Simulation summary

## TlZnCsF4 in No. 107, uniaxially strained by +3% along [001]
r²SCAN+SOC results
elastic strain energy: 1.651 meV/atom
uniaxial stress σ (positive in tension): 0.922 GPa

## LaBr2I in Cmcm
HISS results
remark: doubtful: it relaxed to a cell whose proportions differ from the given one's by over 8%
K0: 10 GPa

## TaAs (tantalum monoarsenide) in No. 187
r²SCAN results
near-Fermi-level density of states (DOS, window half-width ≈ 0.2 eV): 0.140 states/eV per atom

## ZrGaIn2 in I4/mmm
PBEsol results
near-Fermi-level density of states (DOS, window half-width ≈ 0.2 eV): 0.307 states/eV per atom
average Fermi velocity: 7.080 10⁵ m/s
G_Hill: 63.60 GPa
E_Hill: 156.2 GPa
c11: 162.0 GPa
c12: 89.79 GPa

## CdNi2Pt3 in No. 123
PBEsol results
c13: 191.3 GPa
c33: 264.4 GPa
c44: 93.55 GPa
largest local spin magnetic moment μ_spin: 0.680 μB
isotropic Poisson ratio (VRH): 0.350
longitudinal wave speed cL in a polycrystal: 4.437 km/s

## Ga4InP2As3 in No. 160, pressure: 3 GPa
GFN1-xTB (tight binding) results
cell volume per atom: 23 A^3/atom

## V2B in No. 140
optB88-vdW results
cell volume per atom: 10 A^3/atom

## POFCl2 in No. 14, pressure: 4 GPa
rVV10 results
lowest zone-center optical phonon frequency (negative if imaginary): 51.10 cm⁻¹

## AlMo5 in No. 65, fixed Ta5Al cell
SCAN results
near-Fermi-level density of states (DOS, window half-width ≈ 0.2 eV): 0.960 states/eV per atom

## CuMn in No. 123
PBEsol results
remark: doubtful: it relaxed to a cell whose proportions differ from the given one's by over 8%
net magnetic moment μ: 0.0 μB/atom

## chalcopyrite silver indium disulfide in No. 122, uniaxially strained by -1% along [100]
SevenNet-0 (machine-learned potential) results
elastic strain energy: 0.181 meV/atom
uniaxial stress σ (positive in tension): -0.226 GPa

## Sn2AgNi2Pd in No. 65, (100) in-plane biaxial strain of +2.4%, no out-of-plane cell relaxation
PBEsol results
lowest zone-center optical phonon frequency (negative if imaginary): 34.64 cm⁻¹